DFT results

crystal  symmetry  system  method  theoretical Eg [eV]
Bi1 Cs2 Cu3 S4  C2/m, No. 12  -  r2SCANh  1.72
Si2 Sn1 Zr6  P21/m, No. 11  -  r²SCAN  0.00
Ti5N4  I4/m  no spin  r²SCAN  0.00
ordered MgTe0.8S0.2  P21/m, No. 11  -  HSE06  2.01
SrFeSiO4  Pnma  -  r2SCAN+U  2.84
Be8 C3 Mg1 N2  P-3m1, No. 164  -  HSE06  2.26
CaZn2O3  Amm2  -  r²SCAN  1.42
Cu3 Na2 O4  Pnma, No. 62  -  r2SCANh  0.00
As1 Cs1 Mn1  P4/nmm, No. 129  -  HSE06  1.63
Ir1 O5 Sb2  P21/c, No. 14  -  r2SCAN+rVV10  0.00
Hf1 O6 Ru1 Sr2  I4/m, No. 87  -  r²SCAN  0.00
Bi1 Ga1 Mn2 Te4 Zn2  Imm2, No. 44  -  HSE06  1.55